Computed values

According to DFT (PBE), Cs4KGdO4 (R3) has a maximum magnetic moment on an individual atom of 6.74 μB, a saturation magnetisation μ_0M_s of 0.26 T and a magnetic energy difference ΔE = E_other − E_FM (lowest-energy other order) of 0.0 meV per magnetic atom.

According to HSE06 hybrid DFT, LiV2F6 (P321) has an electronic band gap at the HSE06 level of 1.23 eV.

At the r2SCAN meta-GGA level, ThCr2Si2-type SrCo2Si2 shows an average volume per atom of 16.5 Å³ per atom.

According to r2SCAN meta-GGA, SrOsB (P4/mmm) has a density ρ of 7.63 g cm⁻³, an energy relative to the most stable decomposition products of 873 meV per atom, a crystal binding energy relative to isolated atoms of 4.75 eV per atom and a N(E_F) of 0.69 per eV per atom.

At the r2SCAN meta-GGA level, WRe2C (P3m1) shows an average volume per atom of 12.7 Å³ per atom.

At the r²SCAN+U+rVV10 level, Rb2TiVCl6 (P-3m1) shows a ΔH_f of -1.98 eV per atom.

According to r2SCAN meta-GGA, LiTa3N4 (Pmma) has a net magnetic moment μ of 0.00 μB/atom.

At the HSE06+D3 level, CaAgBi (P63mc) shows a density ρ of 7.97 g cm⁻³.

According to r2SCAN meta-GGA, Pd6BeTl2 (Fm-3m) has a G-modulus of 43 GPa and a Young modulus of 117 GPa.

At the r2SCAN meta-GGA level, Lu2AsO2 (I4/mmm) (no spin) shows a B_0 of 88 GPa.

According to r2SCAN meta-GGA, Hf3BN (R-3m) has a ΔH_f of -1.13 eV per atom.

According to r2SCAN meta-GGA, YAu2Sn (Fm-3m) has a B_0 of 99 GPa.

According to r2SCAN meta-GGA, CuTa3S6 (C2/m) has a ΔH_f of -1.09 eV per atom.

At the r2SCAN meta-GGA level, LaGdPt (Pnma) shows a ΔH_f of -0.91 eV per atom.

According to r2SCAN meta-GGA, Ca2MgMn2P2O2 (I4/mmm) has a net magnetic moment μ of 0.00 μB/atom.

At the r2SCAN meta-GGA level, InSbO4 (I4_1md) shows a net magnetic moment μ of 0.00 μB/atom.